DFT results

* low-density a-InGaZnO4 (5.53 g/cm³) with interstitial H, number of atoms: 168, sample index: 3: r²SCAN (remark: a learned potential made the glass; not checked against measurements) average energy across every O site relative to the most stable form found, +1 charge state 0.84 eV, site-to-site energy standard deviation over all O sites, charge +1 0.36 eV